First-principles data

We ran r2SCAN on V_O near the interface of Al2O3 with cation-terminated In0.5Ga0.5As(001) (4.5 Å into the amorphous Al2O3 from interface 2, the lower cation-terminated (001) face of In0.5Ga0.5As against Al2O3, at a site bonded to 3 Al) (remark: one site in one model; shallow levels aren't counted; a lower structure may be missing) and found that its charge state with the lowest formation energy at every Fermi level in the In0.5Ga0.5As gap is 2 e.